Calculations on tetrakis(dimethylamido)titanium adsorbed on a full inhibitor layer of acetylacetone (enol) (bound by Hacac + NH2* → C5H7O2* + NH3; 3.4 per nm²) on NH2/NH-terminated amorphous Si3N4 (4.3 NH2/nm², 4.3 NH/nm²) (1.16 nm² supercell, gas pressure 10 Pa) with transition-state theory on r2SCAN+rVV10 (remark: not checked against measurements; one patch of a glass that a learned potential made; the slab has a lower form; with estimated vibrations) yield a log10 θ_eq of the intact molecule at 250 °C, neglecting reactions of -8.7.

With transition-state theory on r2SCAN+rVV10, we obtain for trichloro(cyclopentadienyl)hafnium adsorbed on a full inhibitor layer of (dimethylamino)trimethylsilane (bound by SiMe3(NMe2) + H* → SiC3H9* + C2H7N; 2.8 per nm²) on amorphous SiO2 with 4.1×10¹⁴ OH/cm² (1.45 nm² supercell, gas pressure 10 Pa) (remark: not checked against measurements; one patch of a glass that a learned potential made; the slab has a lower form; with estimated vibrations) a log10 θ_eq of the intact molecule at 250 °C, neglecting reactions of -9.2.

With transition-state theory on optB88-vdW//r2SCAN+rVV10, we obtain for ZrCl4 adsorbed on a full inhibitor layer of butanethiol (bound by BuSH → C4H9* + S* + ½ H2; 2.7 per nm²) on bare W(110) surface (1.48 nm² supercell, gas pressure 10 Pa) (remark: not checked against measurements; with estimated vibrations) a log10 θ_eq of the intact molecule at 250 °C, neglecting reactions of -2.8.

Calculations on MoCl5 adsorbed on a full inhibitor layer of butanal (bound by butanal → C4H7O* + ½ H2; 5.6 per nm²) on clean TiN(100) (1.78 nm² supercell, gas pressure 10 Pa) with transition-state theory on optB88-vdW//r2SCAN+rVV10 (remark: not checked against measurements; each molecule is taken to wait as the bound ion; the adsorbed precursor is ionized, so this holds only at about one per cell; with estimated vibrations) yield a log10 θ_eq of the intact molecule at 400 °C, neglecting reactions of -3.2.

Calculations on tris(tert-butoxy)(hydroxy)silane adsorbed on bare Ru(0001) surface (1.01 nm² supercell, gas pressure 10 Pa) with transition-state theory on rev-vdW-DF2//r2SCAN+rVV10 (remark: this method missed its lab check on desorption; crowded by its periodic images) yield a log10 θ_eq of the intact molecule at 250 °C, neglecting reactions of -1.1.